Calculated properties

Task: estimate the Boltzmann equation in the hybrid HSE06 result for monoclinic AgZnInTe3 (Cm, monoclinic).
Answer: share of the lattice thermal conductivity that is tunnelling between modes at 300 K by the Boltzmann equation in HSE06 2.07 %, ratio of the best direction's lattice thermal conductivity to the worst's at 300 K by the Boltzmann equation in HSE06 1.25, lattice thermal conductivity in its worst direction at 300 K by the Boltzmann equation in HSE06 2.63 W/(m K), mean width of the phonons, as a share of their frequency, at 300 K by the Boltzmann equation in HSE06 2.31 %, mean lattice thermal conductivity at 300 K by the Boltzmann equation in HSE06 2.94 W/(m K) and mean lattice thermal conductivity in HSE06 at 300 K in grains of 20 nm 0.878 W/(m K)

Task: estimate the Boltzmann equation in the hybrid HSE06 result for PtSnTe (P213).
Answer: share of the lattice thermal conductivity that is tunnelling between modes at 300 K by the Boltzmann equation in HSE06 0.76 %, ratio of the best direction's lattice thermal conductivity to the worst's at 300 K by the Boltzmann equation in HSE06 1.00, lattice thermal conductivity in its worst direction at 300 K by the Boltzmann equation in HSE06 11.82 W/(m K), mean width of the phonons, as a share of their frequency, at 300 K by the Boltzmann equation in HSE06 0.32 % and mean lattice thermal conductivity in HSE06 at 300 K 11.82 W/(m K)

Q: What does Boltzmann equation in the hybrid HSE06 give for CaZrV2O8 (I-4m2)?
A: The share of the lattice thermal conductivity that is tunnelling between modes at 300 K by the Boltzmann equation in HSE06 is 11.67 %, the ratio of the best direction's lattice thermal conductivity to the worst's at 300 K by the Boltzmann equation in HSE06 is 1.40, the lattice thermal conductivity in its worst direction at 300 K by the Boltzmann equation in HSE06 is 4.62 W/(m K), the mean width of the phonons, as a share of their frequency, at 300 K by the Boltzmann equation in HSE06 is 2.77 % and the mean lattice thermal conductivity in HSE06 at 300 K is 5.2 W/(m K).

Q: What does Boltzmann equation in the hybrid HSE06 give for β-dialuminium titanium pentaoxide?
A: The share of the lattice thermal conductivity that is tunnelling between modes at 300 K by the Boltzmann equation in HSE06 is 7.73 %, the ratio of the best direction's lattice thermal conductivity to the worst's at 300 K by the Boltzmann equation in HSE06 is 1.17, the lattice thermal conductivity in its worst direction at 300 K by the Boltzmann equation in HSE06 is 10.72 W/(m K), the mean width of the phonons, as a share of their frequency, at 300 K by the Boltzmann equation in HSE06 is 2.79 %, the mean lattice thermal conductivity at 300 K by the Boltzmann equation in HSE06 is 11.38 W/(m K) and the mean lattice thermal conductivity in HSE06 at 300 K in grains of 20 nm is 4.41 W/(m K).
Experimentally, it has a thermal conductivity of 2 W/(m K) (orthorhombic, ceramic, 293 K).

Q: What does Boltzmann equation in the hybrid HSE06 give for orthorhombic Zn2SnGeN4 (Pmn2_1, orthorhombic)?
A: The share of the lattice thermal conductivity that is tunnelling between modes at 300 K by the Boltzmann equation in HSE06 is 0.40 %, the ratio of the best direction's lattice thermal conductivity to the worst's at 300 K by the Boltzmann equation in HSE06 is 1.19, the lattice thermal conductivity in its worst direction at 300 K by the Boltzmann equation in HSE06 is 41.26 W/(m K), the mean width of the phonons, as a share of their frequency, at 300 K by the Boltzmann equation in HSE06 is 0.58 % and the mean lattice thermal conductivity in HSE06 at 300 K is 46.5 W/(m K).

Task: estimate the Boltzmann equation in the hybrid HSE06 result for trigonal Ti2SnO6 (P-31m, trigonal).
Answer: share of the lattice thermal conductivity that is tunnelling between modes at 300 K by the Boltzmann equation in HSE06 8.41 %, ratio of the best direction's lattice thermal conductivity to the worst's at 300 K by the Boltzmann equation in HSE06 1.04, lattice thermal conductivity in its worst direction at 300 K by the Boltzmann equation in HSE06 7.56 W/(m K), mean width of the phonons, as a share of their frequency, at 300 K by the Boltzmann equation in HSE06 6.18 %, mean lattice thermal conductivity at 300 K by the Boltzmann equation in HSE06 7.78 W/(m K) and mean lattice thermal conductivity in HSE06 at 300 K in grains of 20 nm 3.18 W/(m K)

Q: What does Boltzmann equation in the hybrid HSE06 give for Cu2CdSiSe4 (Pmn21)?
A: The share of the lattice thermal conductivity that is tunnelling between modes at 300 K by the Boltzmann equation in HSE06 is 4.25 %, the ratio of the best direction's lattice thermal conductivity to the worst's at 300 K by the Boltzmann equation in HSE06 is 1.43, the lattice thermal conductivity in its worst direction at 300 K by the Boltzmann equation in HSE06 is 2.30 W/(m K), the mean width of the phonons, as a share of their frequency, at 300 K by the Boltzmann equation in HSE06 is 3.66 % and the mean lattice thermal conductivity in HSE06 at 300 K is 2.9 W/(m K).

Task: estimate the Boltzmann equation in the hybrid HSE06 result for monoclinic Ca2Ru3O8 (C2/m, monoclinic).
Answer: share of the lattice thermal conductivity that is tunnelling between modes at 300 K by the Boltzmann equation in HSE06 2.74 % and mean width of the phonons, as a share of their frequency, at 300 K by the Boltzmann equation in HSE06 1.12 %

Task: estimate the Boltzmann equation in the hybrid HSE06 result for Ca4TiN4 (P-1).
Answer: share of the lattice thermal conductivity that is tunnelling between modes at 300 K by the Boltzmann equation in HSE06 11.93 %, ratio of the best direction's lattice thermal conductivity to the worst's at 300 K by the Boltzmann equation in HSE06 1.32, lattice thermal conductivity in its worst direction at 300 K by the Boltzmann equation in HSE06 4.14 W/(m K), mean width of the phonons, as a share of their frequency, at 300 K by the Boltzmann equation in HSE06 1.98 % and mean lattice thermal conductivity in HSE06 at 300 K 4.68 W/(m K)

Task: estimate the Boltzmann equation in the hybrid HSE06 result for AgIn2SbTe2 (I-4m2).
Answer: share of the lattice thermal conductivity that is tunnelling between modes at 300 K by the Boltzmann equation in HSE06 2.14 %, ratio of the best direction's lattice thermal conductivity to the worst's at 300 K by the Boltzmann equation in HSE06 1.64, lattice thermal conductivity in its worst direction at 300 K by the Boltzmann equation in HSE06 2.16 W/(m K), mean width of the phonons, as a share of their frequency, at 300 K by the Boltzmann equation in HSE06 2.99 % and mean lattice thermal conductivity in HSE06 at 300 K 3.1 W/(m K)

Q: What does Boltzmann equation in the hybrid HSE06 give for LaWBO6 (P21)?
A: The share of the lattice thermal conductivity that is tunnelling between modes at 300 K by the Boltzmann equation in HSE06 is 14.44 %, the ratio of the best direction's lattice thermal conductivity to the worst's at 300 K by the Boltzmann equation in HSE06 is 2.89, the lattice thermal conductivity in its worst direction at 300 K by the Boltzmann equation in HSE06 is 1.44 W/(m K), the mean width of the phonons, as a share of their frequency, at 300 K by the Boltzmann equation in HSE06 is 2.98 % and the mean lattice thermal conductivity in HSE06 at 300 K is 2.45 W/(m K).

Q: What does Boltzmann equation in the hybrid HSE06 give for orthorhombic hafnium carbodiimide (Hf(CN2)2) (Pbcn, orthorhombic)?
A: The share of the lattice thermal conductivity that is tunnelling between modes at 300 K by the Boltzmann equation in HSE06 is 15.87 %, the ratio of the best direction's lattice thermal conductivity to the worst's at 300 K by the Boltzmann equation in HSE06 is 1.64, the lattice thermal conductivity in its worst direction at 300 K by the Boltzmann equation in HSE06 is 1.80 W/(m K), the mean width of the phonons, as a share of their frequency, at 300 K by the Boltzmann equation in HSE06 is 3.46 % and the mean lattice thermal conductivity in HSE06 at 300 K is 2.23 W/(m K).

Q: What does Boltzmann equation in the hybrid HSE06 give for monoclinic Mg2Si5N8 (Cc, monoclinic)?
A: The share of the lattice thermal conductivity that is tunnelling between modes at 300 K by the Boltzmann equation in HSE06 is 7.15 %, the ratio of the best direction's lattice thermal conductivity to the worst's at 300 K by the Boltzmann equation in HSE06 is 1.76, the lattice thermal conductivity in its worst direction at 300 K by the Boltzmann equation in HSE06 is 7.84 W/(m K), the mean width of the phonons, as a share of their frequency, at 300 K by the Boltzmann equation in HSE06 is 1.27 %, the mean lattice thermal conductivity at 300 K by the Boltzmann equation in HSE06 is 10.65 W/(m K) and the mean lattice thermal conductivity in HSE06 at 300 K in grains of 20 nm is 3.31 W/(m K).

Task: estimate the Boltzmann equation in the hybrid HSE06 result for triclinic SrI4 (P-1, triclinic).
Answer: share of the lattice thermal conductivity that is tunnelling between modes at 300 K by the Boltzmann equation in HSE06 27.99 %, ratio of the best direction's lattice thermal conductivity to the worst's at 300 K by the Boltzmann equation in HSE06 2.70, lattice thermal conductivity in its worst direction at 300 K by the Boltzmann equation in HSE06 0.19 W/(m K), mean width of the phonons, as a share of their frequency, at 300 K by the Boltzmann equation in HSE06 6.71 % and mean lattice thermal conductivity in HSE06 at 300 K 0.334 W/(m K)

Task: estimate the Boltzmann equation in the hybrid HSE06+D3 result for rhombohedral Sn3Te4 (R-3m, rhombohedral).
Answer: share of the lattice thermal conductivity that is tunnelling between modes at 300 K by the Boltzmann equation in HSE06 4.69 % and mean width of the phonons, as a share of their frequency, at 300 K by the Boltzmann equation in HSE06 1.53 %

Q: What does Boltzmann equation in the hybrid HSE06 give for rhombohedral Ba2Zr7O16 (R-3, rhombohedral)?
A: The share of the lattice thermal conductivity that is tunnelling between modes at 300 K by the Boltzmann equation in HSE06 is 14.64 %, the ratio of the best direction's lattice thermal conductivity to the worst's at 300 K by the Boltzmann equation in HSE06 is 1.31, the lattice thermal conductivity in HSE06 at 300 K in the worst direction is 4.34 W/(m K), the mean width of the phonons, as a share of their frequency, at 300 K by the Boltzmann equation in HSE06 is 2.68 % and the mean lattice thermal conductivity at 300 K by the Boltzmann equation in HSE06 is 4.79 W/(m K).

Task: estimate the Boltzmann equation in the hybrid HSE06 result for delta-diyttrium trisulfide.
Answer: share of the lattice thermal conductivity that is tunnelling between modes at 300 K by the Boltzmann equation in HSE06 10.47 %, ratio of the lattice thermal conductivity in HSE06 at 300 K in the best direction to that in the worst 1.82, lattice thermal conductivity in HSE06 at 300 K in the worst direction 2.27 W/(m K), mean width of the phonons, as a share of their frequency, in HSE06 at 300 K 1.8 % and mean lattice thermal conductivity at 300 K by the Boltzmann equation in HSE06 3.05 W/(m K)

Q: What does Boltzmann equation in the hybrid HSE06 give for stannite CuZn2InSe4?
A: The share of the lattice thermal conductivity that is tunnelling between modes at 300 K by the Boltzmann equation in HSE06 is 1.88 %, the ratio of the best direction's lattice thermal conductivity to the worst's at 300 K by the Boltzmann equation in HSE06 is 1.04, the lattice thermal conductivity in its worst direction at 300 K by the Boltzmann equation in HSE06 is 7.77 W/(m K), the mean width of the phonons, as a share of their frequency, in HSE06 at 300 K is 1.7 % and the mean lattice thermal conductivity at 300 K by the Boltzmann equation in HSE06 is 7.87 W/(m K).

Task: estimate the Boltzmann equation in the hybrid HSE06 result for wurtzite magnesium telluride (P6_3mc, hexagonal).
Answer: share of the lattice thermal conductivity that is tunnelling between modes at 300 K by the Boltzmann equation in HSE06 0.21 %, ratio of the best direction's lattice thermal conductivity to the worst's at 300 K by the Boltzmann equation in HSE06 1.21, lattice thermal conductivity in its worst direction at 300 K by the Boltzmann equation in HSE06 14.22 W/(m K), mean width of the phonons, as a share of their frequency, at 300 K by the Boltzmann equation in HSE06 0.94 % and mean lattice thermal conductivity in HSE06 at 300 K 15.2 W/(m K)

Q: What does Boltzmann equation in the hybrid HSE06 give for monoclinic ScOF (P21/c)?
A: The share of the lattice thermal conductivity that is tunnelling between modes at 300 K by the Boltzmann equation in HSE06 is 8.10 %, the ratio of the best direction's lattice thermal conductivity to the worst's at 300 K by the Boltzmann equation in HSE06 is 1.53, the lattice thermal conductivity in its worst direction at 300 K by the Boltzmann equation in HSE06 is 5.75 W/(m K), the mean width of the phonons, as a share of their frequency, at 300 K by the Boltzmann equation in HSE06 is 2.10 % and the mean lattice thermal conductivity in HSE06 at 300 K is 7.26 W/(m K).

Q: What does Boltzmann equation in the hybrid HSE06 give for KNaGdNbO5 (P4/nmm)?
A: The share of the lattice thermal conductivity that is tunnelling between modes at 300 K by the Boltzmann equation in HSE06 is 17.88 % and the mean width of the phonons, as a share of their frequency, at 300 K by the Boltzmann equation in HSE06 is 5.52 %.

Q: What does Boltzmann equation in the hybrid HSE06 give for monoclinic Cu2In2Se3S (C2, monoclinic)?
A: The share of the lattice thermal conductivity that is tunnelling between modes at 300 K by the Boltzmann equation in HSE06 is 1.87 %, the ratio of the best direction's lattice thermal conductivity to the worst's at 300 K by the Boltzmann equation in HSE06 is 1.12, the lattice thermal conductivity in its worst direction at 300 K by the Boltzmann equation in HSE06 is 5.26 W/(m K), the mean width of the phonons, as a share of their frequency, at 300 K by the Boltzmann equation in HSE06 is 3.09 % and the mean lattice thermal conductivity in HSE06 at 300 K is 5.52 W/(m K).

Task: estimate the Boltzmann equation in the hybrid HSE06 result for tetragonal Sc4Ga2O (I4/mmm, tetragonal).
Answer: share of the lattice thermal conductivity that is tunnelling between modes at 300 K by the Boltzmann equation in HSE06 3.04 % and mean width of the phonons, as a share of their frequency, in HSE06 at 300 K 1.9 %

Task: estimate the Boltzmann equation in the hybrid HSE06 result for Nd2Pt2O7 (Fd-3m).
Answer: share of the lattice thermal conductivity that is tunnelling between modes at 300 K by the Boltzmann equation in HSE06 3.27 %, ratio of the best direction's lattice thermal conductivity to the worst's at 300 K by the Boltzmann equation in HSE06 1.00, lattice thermal conductivity in its worst direction at 300 K by the Boltzmann equation in HSE06 14.25 W/(m K), mean width of the phonons, as a share of their frequency, at 300 K by the Boltzmann equation in HSE06 1.46 % and mean lattice thermal conductivity in HSE06 at 300 K 14.25 W/(m K)

Q: What does Boltzmann equation in the hybrid HSE06 give for monoclinic NiTeO4 (P2_1/c, monoclinic)?
A: The share of the lattice thermal conductivity that is tunnelling between modes at 300 K by the Boltzmann equation in HSE06 is 1.14 % and the mean width of the phonons, as a share of their frequency, at 300 K by the Boltzmann equation in HSE06 is 0.92 %.

Q: What does Boltzmann equation in the hybrid HSE06 give for cubic Au3HfTe4 (P-43m, cubic)?
A: The share of the lattice thermal conductivity that is tunnelling between modes at 300 K by the Boltzmann equation in HSE06 is 3.24 % and the mean width of the phonons, as a share of their frequency, at 300 K by the Boltzmann equation in HSE06 is 4.48 %.

Q: What does Boltzmann equation in the hybrid HSE06 give for NaGd2Te3 (Immm)?
A: The share of the lattice thermal conductivity that is tunnelling between modes at 300 K by the Boltzmann equation in HSE06 is 2.29 % and the mean width of the phonons, as a share of their frequency, at 300 K by the Boltzmann equation in HSE06 is 3.80 %.

Task: estimate the Boltzmann equation in the hybrid HSE06 result for tetragonal ordered Mg0.5Zn0.5S (P-4m2, tetragonal).
Answer: share of the lattice thermal conductivity that is tunnelling between modes at 300 K by the Boltzmann equation in HSE06 1.00 %, ratio of the lattice thermal conductivity in HSE06 at 300 K in the best direction to that in the worst 1.25, lattice thermal conductivity in HSE06 at 300 K in the worst direction 14.93 W/(m K), mean width of the phonons, as a share of their frequency, in HSE06 at 300 K 0.9 % and mean lattice thermal conductivity at 300 K by the Boltzmann equation in HSE06 17.45 W/(m K)

Q: What does Boltzmann equation in the hybrid HSE06 give for zircon-type lutetium vanadate?
A: The share of the lattice thermal conductivity that is tunnelling between modes at 300 K by the Boltzmann equation in HSE06 is 4.80 %, the ratio of the best direction's lattice thermal conductivity to the worst's at 300 K by the Boltzmann equation in HSE06 is 1.24, the lattice thermal conductivity in its worst direction at 300 K by the Boltzmann equation in HSE06 is 5.97 W/(m K), the mean width of the phonons, as a share of their frequency, at 300 K by the Boltzmann equation in HSE06 is 2.27 % and the mean lattice thermal conductivity in HSE06 at 300 K is 6.44 W/(m K).
Experiment gives it a thermal conductivity of 8 W/(m K) (single crystal, along c, undoped, approximate literature average).

Task: estimate the Boltzmann equation in the hybrid HSE06 result for rhombohedral dimolybdenum trioxide (Mo2O3) (R-3c, rhombohedral).
Answer: share of the lattice thermal conductivity that is tunnelling between modes at 300 K by the Boltzmann equation in HSE06 4.39 % and mean width of the phonons, as a share of their frequency, at 300 K by the Boltzmann equation in HSE06 2.29 %

Task: estimate the Boltzmann equation in the hybrid HSE06 result for distorted infinite-layer CaFeO2.
Answer: share of the lattice thermal conductivity that is tunnelling between modes at 300 K by the Boltzmann equation in HSE06 5.28 % and mean width of the phonons, as a share of their frequency, at 300 K by the Boltzmann equation in HSE06 2.70 %

Q: What does Boltzmann equation in the hybrid HSE06 give for triclinic Ag2CdZn3Ga2Se8 (P1, triclinic)?
A: The share of the lattice thermal conductivity that is tunnelling between modes at 300 K by the Boltzmann equation in HSE06 is 5.08 %, the ratio of the lattice thermal conductivity in HSE06 at 300 K in the best direction to that in the worst is 1.14, the lattice thermal conductivity in HSE06 at 300 K in the worst direction is 2.47 W/(m K), the mean width of the phonons, as a share of their frequency, in HSE06 at 300 K is 2.2 % and the mean lattice thermal conductivity at 300 K by the Boltzmann equation in HSE06 is 2.62 W/(m K).